Computed values

formula & space group & functional & formation energy [eV per atom] \\
\hline
FeCo8Ir3B4 & Pm, No. 6 & DFT-r2SCAN & -0.1 \\
Mo9O26Cl2 & Cm, No. 8 & r2SCAN+rVV10 & -2.0 \\
Y5N4 & C2/m, No. 12 & DFT-r2SCAN & -1.7 \\
Mn2Ni3Ga & C2/m, No. 12 & DFT-r2SCAN & -0.3 \\
CsRb2TlAt4 & R-3m, No. 166 & r2SCAN+rVV10 & -1.3 \\
NbWS5 & P-1 & r2SCAN+rVV10 & -0.9 \\
Bi14Mo5O36 & C2, No. 5 & r2SCAN+rVV10 & -1.7 \\
Ti4CoPd11 & Amm2, No. 38 & DFT-PBEsol & -0.6 \\